MnPS3, isolated sheet
functional: HSE03
electron affinity χ: 4.49 eV

GaAlPSb (P2221)
functional: PBEsol
cell length a: 5.777 Å
cell length b: 5.811 Å
lattice parameter c: 5.784 Å
density ρ: 4.266 g cm⁻³
⟨dNN⟩: 2.463 Å
avg. distance from P to its 4 NNs: 2.419 Å

Hg2SeTe(11-20) surface (P3m1), 8.8 Å thick film
functional: PET-OMAD-S (machine-learned potential)
surface energy: 0.11 J m-2

hexagonal Y2O2S (P-3m1), (11-20) surface, 3.8 Å film
functional: PBEsol
⟨dNN⟩: 2.209 Å
vertical distance between the film's topmost and bottommost nuclei: 2.078 Å
smallest interatomic separation: 2.075 Å

orthorhombic WB, neutral missing B atom (v_B), 28-atom supercell, W-rich conditions
functional: PET-OMAD-S (machine-learned potential)
formation energy: -0.20 eV

Ga4AlSb5(11-20) surface (R3m), 6.5 Å thick film
functional: r²SCAN+D3(BJ)+SOC
remark: doubtful: it includes the strain energy of another functional's geometry
surface energy: 0.72 J m-2

In2ClBr (Amm2)
functional: rev-vdW-DF2
volume: 30.8 A^3/atom

AlIn2GaO6 (R3)
functional: PBEsol
volume: 10.9 A^3/atom

CaCd2C3N6 (C2/m)
functional: r2SCAN
smallest interatomic separation: 1.230 Å

Mo, (110)-oriented slab, thickness t ≈ 9 Å
functional: WC
mean density of states in a window of roughly ±0.2 eV centred on EF: 0.969 states/eV per atom

Zn4TeSe3 (P-43m)
functional: GLLB-SC
calculated largest spacing between adjacent energy levels near the Fermi level: 1.917 eV
calculated occupied-unoccupied gap: 1.917 eV

ZnInAlO4 (Imma), neutral antisite Zn on the Al sublattice (Zn_Al), 28-atom simulation cell, with respect to the elemental phases
functional: PBEsol
formation energy: 5.59 eV

fcc Cu
functional: PBE+D3(BJ)
mean density of states in a window of roughly ±0.4 eV centred on EF: 0.324 states/eV per atom
direction-averaged Drude plasma frequency: 9.138 eV
direction-averaged ρλ: 6.539 10⁻¹⁶ Ω m²
expt.: plasma energy 8.9 eV

antifluorite K2S(111) surface, 12.9 Å thick film
functional: LAK
electron affinity χ: 0.99 eV

ThHg2, (11-20)-oriented slab, approximately 7 Å thick, with Cd on the outermost Hg sites
functional: PBEsol
workfunction: 3.98 eV

Zr3Cl2F4, sheet
functional: PBEsol
remark: doubtful: the cell and its end members may not have kept one structure
mixing enthalpy ΔH_mix with respect to ZrCl2 and ZrF2 in the same 2D structure: -6.228 meV per atom

Cs3SnPb2I9 (P-3m1)
functional: BLYP+D3
electron band mass: 0.15 m₀

ZrTiC2 (R-3m), P substituting for C (P_C), P doping level: 25%
functional: PBE
mean density of states in a window of roughly ±0.4 eV centred on EF: 0.218 states/eV per atom

RbKAl2F8 (Cmmm)
functional: PBEsol
calculated largest spacing between adjacent energy levels near the Fermi level: 6.987 eV
calculated occupied-unoccupied gap: 6.987 eV

zinc-blende AlP(110) surface (F-43m), 5.8 Å thick film
functional: HSE03
calculated energy band gap: 0.94 eV
expt.: bulk AlP (zincblende, F-43m): band gap 2.49 eV (0 K, indirect)

LiMnS2 (R-3m)
functional: PBE
remark: not the ground state
formation energy: -0.85 eV per atom

Ga3PAs2(100) surface (Imm2), 7.9 Å thick film
functional: PBEsol
ionization potential (IP): 5.09 eV

B2 HfRu (Pm-3m), (110) surface, 9.1 Å film
functional: PBEsol
workfunction: 4.49 eV

fcc Al(110) surface, 4.3 Å thick film
functional: PBE
remark: doubtful: it includes the strain energy of another functional's geometry
surface energy: 0.97 J m-2
expt.: Al (Fm-3m): mean surface energy 1.08 J/m² (polycrystal)

Ga2In3As5(11-20) surface (R3m), 6.3 Å thick film
functional: HSE06+D4
ionization potential (IP): 5.34 eV

Heusler Ni2MnSi
functional: SCAN
mean density of states in a window of roughly ±0.4 eV centred on EF: 0.554 states/eV per atom
electron spin polarization in an energy window around EF: -28.90 %
largest local spin magnetic moment μ_spin: 3.651 μ_B

ZrTi2N3 (Immm)
functional: MACE-MPA-0 (machine-learned potential)
B0: 248 GPa

SnSSe (P3m1), Nb substituting for Sn (site 2 of 2), 12.5% Nb
functional: PBE+D3(BJ)
cell length a: 3.755 Å
lattice parameter c: 11.71 Å
average bond length at the dopant site (6 nearest neighbors): 2.565 Å
relative change in volume per atom: -0.603 %

PdNiSi2 (Pmc21)
functional: PBE
mean density of states in a window of roughly ±0.4 eV centred on EF: 0.287 states/eV per atom

GeSb2Se4 (R3m), isolated sheet, 2L
functional: r²SCAN+rVV10
cleavage energy Ecl: 0.37 J m-2

delafossite AgCrO2, Pb substituting for Ag (Pb_Ag), 1/7 substitution
functional: LDA+U
remark: not the ground state; doubtful: the moment doesn't fit the electron count, so bands are partly filled on this k-mesh
total magnetic moment per cell: 20.36 μ_B
largest local spin magnetic moment μ_spin: 2.905 μ_B

BaSb2 (C2/m)
functional: PBE
cell length a: 9.279 Å
cell length b: 4.967 Å
lattice parameter c: 4.882 Å
density ρ: 5.630 g cm⁻³
⟨dNN⟩: 3.227 Å
β angle of the conventional unit cell: 93.37 °